Simulation summary

Q: What does r²SCAN give for Co at the Cu(111)/Al-terminated wurtzite AlN(0001) coincidence interface (areal solute density 1/0.72 nm⁻², commensurate 13:9 surface cells, θ = 13.9°, ε(AlN) = -2.2%, -2.2%) (remark: not checked against measurements; an idealized interface, with no sites tried inside the AlN; the host has moments that may be an artifact; the conductor would break within itself first; includes a transfer of charge that parted faces wouldn't have)?
A: The free-surface segregation energy from a substitutional site in bulk Cu (negative if bound) (solute on the AlN fracture surface) is 0.51 eV.